Computed values

TaMn₂Al(110) slab in Fm3̄m, cubic, 6.3 Å thick film
functional: GGA-PBEsol
total magnetic moment per atom: 0.84 μB/atom

YSc₂AlN₄(010) slab in C2/m, monoclinic, 6.4 Å thick film
functional: PET-OMAD-S (machine-learned potential)
surface energy γ: 2.16 J/m²

Ru, film with its surfaces parallel to the (111) planes, around 11 angstroms thick, outermost ruthenium swapped out for copper
functional: GGA-PBEsol
electronic DOS in a window of about ±0.2 eV centered on the Fermi energy: 0.912 states/eV per atom

ordered Rb₀.₅K₀.₅Cl(112̄0) slab in R3̄m, rhombohedral, 9.0 Å thick film
functional: PET-OMat-S+D3(BJ) (machine-learned potential)
surface energy γ: 0.33 J/m²

L12 Fe₃Ni(111) slab, 6.0 Å thick film
functional: GGA-PBEsol
surface energy γ: 2.58 J/m²

KO₃Br in R3m, rhombohedral, neutral missing K atom, pure-element reservoirs, 45-atom supercell
functional: vdW-DF-cx
remark: doubtful: it includes the strain energy of another functional's geometry
E_f: 6.17 eV

ordered MoS₁.₅Se₀.₅ in P3̄m1, trigonal, Bi incorporated on the Se sublattice, substituted fraction x = 1/6
functional: r2SCAN+D3(BJ)
ΔE_sub: 2.27 eV

ordered LiMg₀.₂₅Hg₀.₇₅ in Im3̄m, cubic
functional: MACE-MPA-0 (machine-learned potential)
formation energy from the elements: -0.30 eV atom⁻¹